Simulation summary

Q: What does r²SCAN give for NbTa$_2$VS$_8$ (Pmmm, #47) ((001)-plane biaxial strain: -1%)?
A: The magnetization M is 0.16 μB per atom.

Q: What does GGA-PBE give for VNbN$_2$ (P4/mmm, #123)?
A: The magnetization M is 0.24 μB per atom.

Task: estimate the LDA result for AgCuNiPd (Cm, #8).
Answer: magnetization M 0.07 μB per atom

Q: What does PBE+U give for Gd$_2$BaS$_4$ (Pnma, #62)?
A: The magnetization M is 2.00 μB per atom.

Task: estimate the LDA (VWN) result for MnCaO$_2$ (I4$_1$/amd, #141).
Answer: magnetization M 0.00 μB per atom

Q: What does GGA-PBEsol give for Ni (I4/mmm, #139)?
A: The magnetization M is 0.59 μB per atom.
As measured, Ni (Fm-3m) has a saturation moment per atom of 0.604 μB (extrapolated to 0 K).

Task: estimate the r²SCAN result for VCo2Al (Fm-3m).
Answer: magnetization M 0.50 μB per atom
As measured, VCo2Al (Fm-3m) has a saturation moment per atom of 0.46 μB (L2_1).

Task: estimate the GGA-PBE result for GdLaO$_2$S (P3m1, #156) (+3% axial strain along [11-20] at fixed cross-section).
Answer: magnetization M 1.40 μB per atom

Task: estimate the GGA-PBEsol result for antiperovskite Co$_3$ZnC (moments aligned ferromagnetically).
Answer: magnetization M 0.20 μB per atom

Q: What does r²SCAN give for Ga$_2$Ni$_2$SrO$_7$ (C2/c, #15)?
A: The magnetization M is 0.00 μB per atom.

Task: estimate the GGA-PBEsol result for NiPdCoMn (Pmm2, #25) ((010)-plane biaxial strain: +2%).
Answer: magnetization M 1.55 μB per atom

Q: What does r²SCAN give for Ca2TiCrO6 (P4/mmm) (at 12 GPa)?
A: The magnetization M is 0.20 μB per atom.

Q: What does r²SCAN give for Cr$_3$SiO$_8$ (Pmmm, #47)?
A: The magnetization M is 0.50 μB per atom.

Task: estimate the rev-vdW-DF2 result for FeTe (Cmme, #67).
Answer: magnetization M 0.00 μB per atom

Q: What does LDA+U give for Ru3O4 (Fd-3m)?
A: The magnetization M is 0.09 μB per atom.

Q: What does r2SCAN+rVV10 give for YbMn2Sb2 (P-3m1) (-3% equibiaxial strain in (0001)) (remark: 4f moments left out)?
A: The magnetization M is 0.00 μB per atom.

Q: What does GGA-PBEsol give for PtFe (Pm-3m, #221) (remark: not the ground state)?
A: The magnetization M is 1.70 μB per atom.
As measured, PtFe (L1_0, P4/mmm) has a saturation moment per atom of 1.7 μB (approximate value, magnetometry).

Q: What does GGA-PBE give for Ga$_2$Cr$_5$B$_3$ (R-3m, #166)?
A: The magnetization M is 0.07 μB per atom.

Q: What does GGA-PBEsol give for NiPdPtFe$_9$ (Amm2, #38) ((100)-plane biaxial strain: -1.5%)?
A: The magnetization M is 2.02 μB per atom.

Task: estimate the LDA result for LiCrNbO4 (P4322).
Answer: magnetization M 0.52 μB per atom

Q: What does r²SCAN give for VSn$_{11}$O$_{24}$ (Pmm2, #25)?
A: The magnetization M is 0.01 μB per atom.

Task: estimate the GGA-PBEsol result for MnAuNiIn (F-43m).
Answer: magnetization M 1.00 μB per atom

Task: estimate the r²SCAN result for Bi$_2$MnO$_4$ (P4/ncc, #130).
Answer: magnetization M 0.00 μB per atom

Task: estimate the GGA-PBEsol result for Mn2TeO6 (P42/mnm) (-3% uniaxial strain along [110], other dimensions held).
Answer: magnetization M 0.66 μB per atom